DFT results

acid dissociation [Fe(C2H8N2)(H2O)4]²⁺ ⇌ [Fe(C2H8N2)(OH)(H2O)3]⁺ + H⁺ in water, ligand, in any protonation state: ethylenediamine by ωB97M-V/C-PCM//B3LYP-D4 with no outer waters and a literature proton hydration energy (remark: the same calculation in ωB97M-V/SMD missed its lab check) → negative base-10 logarithm of the acid dissociation constant at 25 °C 7.8
β-Si3N4(0001) surface terminated with 6.0 NH2 and 6.0 NH per nm², band of the wag of NH2 bonded to two Si (mixed with the twist of NH2 bonded to two Si; one mode per cell) at the reacting site before the step N-MoCl4* + NH3 → N-MoCl3(NH2)* + HCl (earlier: MoCl5 binds at N-H and loses Cl as HCl; one surface proton had also moved), 1.5 nm² per periodic cell by rev-vdW-DF2 (remark: such values missed their lab check in r2SCAN+rVV10) → harm. freq. 1226 cm⁻¹
deposition of W(s) from WBr5(g) and 5/2 HCHO(g), releasing 5/2 CO(g) and 5 HBr(g) by optB88-vdW//rev-vdW-DF2 (remark: this method missed its lab check, putting depositions too far uphill) → electronic energy change of the reaction, ΔE 2.22 eV, ΔG_rxn (200 °C, each gas at 1 bar) -0.81 eV, ΔG_rxn (300 °C, each gas at 1 bar) -1.34 eV, ΔG_rxn (400 °C, each gas at 1 bar) -1.87 eV
lattice diffusion of P in fcc Ir by RPBE (remark: the same calculation in r2SCAN missed its lab check) → P–V pair migration energy (Ir sites) 1.40 eV
oxygen vacancy near the interface of silicon (001) with HfSiO4, interface 2 (bottom Si(001) face against a-HfSiO4), d = 2.9 Å into the HfSiO4, site bonded to 3 Hf atoms by DFT (r2SCAN) (remark: one site in one model; includes a wider rearrangement of the stack; the carrier is trapped on other atoms nearby; not converged with the cell's size; a lower structure may be missing; the same calculation in HSE06 missed its lab check) → effective correlation energy U (negative for negative-U behavior), charge state +1 -1.11 eV
aniline adsorbed on bare rutile GeO2(110), non-dissociative adsorption, θ = 0.93 nm⁻² by RPBE-D3//r2SCAN+rVV10 (remark: depends on the slab's thickness) → E_ads (negative for stable adsorption) -1.80 eV
hydroxylated rutile SnO2(110) with 4.7 on-top OH and 4.7 bridging OH per square nanometre, reaction O-H* + SnMe(NMe2)3 → O-Sn(NMe2)3* + CH4 (first ligand exchange), in-plane supercell area 1.29 nm² by r2SCAN+rVV10 (remark: sensitive to the slab's thickness) → transition-state interatomic distance of the H–C bond made in the reaction 1.46 Å, transition-state interatomic distance of the Sn–O bond made in the reaction 2.16 Å, TS bond length of the O–H bond that is cleaved 1.20 Å, TS bond length of the Sn–C bond that is cleaved 2.43 Å, lower bound on the imaginary frequency of the transition state 1125 cm⁻¹
the reaction CH3C(CH)CH3* → CH3C(C)CH3* + H* on Si-terminated Mo5Si3(110) by RPBE//rev-vdW-DF2 (remark: not checked against measurements) → energy of reaction with all species adsorbed separately -0.21 eV